First-principles data

interstitial H in amorphous In-Zn oxide (In:Zn = 2:1) by HISS + transition-state theory with r2SCAN prefactors (remark: a learned potential made the glass; the activation energy is too high, to judge by measurements) → SD over samples of the activation energy for defect diffusion (charge +1, 100–400 °C) 0.23 eV